{"formula": "SnCu4Ti", "sg": "F-43m", "xc": "r2SCAN+rVV10", "volumetric mass density [g/cm³]": 8.41, "energy relative to competing phases [meV atom⁻¹]": 90, "atomisation energy per atom [eV atom⁻¹]": 4.20, "DOS at E_F [per eV per atom]": 0.40}
{"formula": "Ca4N2S", "sg": "Fd-3m", "xc": "r2SCAN", "volumetric mass density [g/cm³]": 2.43, "atomisation energy per atom [eV atom⁻¹]": 4.33}
{"formula": "Ti2O3F2", "sg": "Cmmm", "xc": "r2SCAN", "volumetric mass density [g/cm³]": 3.39, "energy relative to competing phases [meV atom⁻¹]": 18, "atomisation energy per atom [eV atom⁻¹]": 6.25}
{"formula": "HfAgRbTe3", "sg": "Cmcm", "xc": "r2SCAN+rVV10", "volumetric mass density [g/cm³]": 6.72, "energy relative to competing phases [meV atom⁻¹]": 41, "atomisation energy per atom [eV atom⁻¹]": 3.90}